Calculated properties

A Cl atom (bonded to Al, and to Hf of the surface; one of 2 alike) of intact adsorbed AlCl3 on hydroxylated monoclinic HfO2(-111) surface (2.3 terminal OH/nm², 2.3 bridging OH/nm²) (coverage 0.76 per nm²) was studied in r²SCAN ΔSCF on r²SCAN+rVV10 geometries (remark: its lab check passed, but had no case like this), where its BE(Cl 2p3/2) relative to E_vac of the surface prior to adsorption (single-line experimental calibration) equals 203.82 eV.

A Cl atom (bonded to 3 Ru of the surface) of reacted SiMe3Cl (split into C3H9Si (on O) and Cl (on Ru)) on Ru(0001) with one hcp-bound O atom per four top-layer Ru atoms (2×2 periodicity) (coverage 0.99 per nm²) was studied in r²SCAN ΔSCF on r²SCAN+rVV10 geometries (remark: its lab check passed, but had no case like this; other products may be lower), where its Cl 2p3/2 binding energy (referenced to the Fermi level, calibrated to one measured line) equals 198.55 eV.

Within HSE06 ΔSCF on r²SCAN+rVV10 geometries, a Cl atom (in Cl5Si2; bonded to Si; Cl-Si 2.09 Å) of reacted Si2Cl6 (split into Cl5Si2 (on Si) and Cl (on Si)) on bare Si(100) p(2×2) surface with tilted dimers (coverage 0.85 per nm²) (remark: its lab check passed, but had no case like this; other products may be lower) is found to have a BE(Cl 2p3/2) relative to E_vac of the surface prior to adsorption (single-line experimental calibration) of 205.17 eV.

A Cl atom (in Cl3OW; bonded to W) of reacted WOCl4 (split into Cl3OW (on Ir) and Cl (on Ir)) on bare Ir(111) (coverage 0.98 per nm²) was studied in r²SCAN ΔSCF on r²SCAN+rVV10 geometries (remark: its lab check passed, but had no case like this; other products may be lower; a charge-transfer final state, so the main line may lie higher), where its Cl 2p3/2 binding energy (referenced to the Fermi level, calibrated to one measured line) equals 198.42 eV.

Within PBEsol ΔSCF on r²SCAN+rVV10 geometries, a Cl atom (bonded to Mo; one of 2 alike) of intact adsorbed MoOCl4 on pristine (0001) facet of α-phase Al2O3 (coverage 0.73 per nm²) (remark: its lab check passed, but had no case like this; partly dissociated, with a bond stretched by over 18%; a bond of the surface opens; less sure, as electrons probably drifted into a level that the hole pulls down; a charge-transfer final state, so the main line may lie higher) is found to have a BE(Cl 2p3/2) relative to E_vac of the surface prior to adsorption (single-line experimental calibration) of 204.13 eV.

A Cl atom (in Cl5Si2; bonded to Si; one of 5 alike) of the adsorbed product of the step O-H* + Si2Cl6 → O-Si(SiCl3)Cl2* + HCl (SiCl3 = trichlorosilyl) on (101) surface of α-cristobalite SiO2 with a single-silanol density of 4.9 nm⁻² (coverage 0.61 per nm²) was studied in r²SCAN ΔSCF on r²SCAN+rVV10 geometries (remark: its lab check passed, but had no case like this; the product may have lower forms), where its BE(Cl 2p3/2) relative to E_vac of the surface prior to adsorption (single-line experimental calibration) equals 206.04 eV.

Within RPBE ΔSCF on r²SCAN+rVV10 geometries, a Cl atom (bonded to Si) of intact adsorbed SiH2Cl2 on bare Mo(110) slab (coverage 0.89 per nm²) (remark: its lab check passed, but had no case like this; at best metastable, as a reacted form is lower) is found to have a Cl 2p3/2 binding energy (referenced to the Fermi level, calibrated to one measured line) of 199.14 eV.